DFT results

Crystal	Symmetry	Functional	Magnetic moment [μB/atom]
tetragonal CeB2C2	P4/mbm	r2SCAN meta-GGA	0.00
monoclinic nickel cobalt chloride Ni2CoCl6	C2/m	r2SCAN+U+rVV10	0.00
inverse spinel NiGa2O4	Imma	r2SCAN+U	0.00
Sr2Ru3O10	P-1	r2SCAN meta-GGA	0.00
tetragonal Sc5SiTe4	I4/m	r2SCAN meta-GGA	0.07
rhombohedral PuH2Br	R-3m	r2SCAN+rVV10	0.00
triclinic silver iron molybdenum oxide AgFe2Mo3O12	P-1	r2SCAN+U	0.00
monoclinic Ni5O4(AsO4)2	C2/m	r2SCAN meta-GGA	0.00